formula & space group & theory & conduction-band effective mass [m₀] \\
\hline
ordered Ga$_{0.4}$Al$_{0.6}$As$_{0.2}$Sb$_{0.8}$ & Cm, monoclinic & HLE17 & 0.06 \\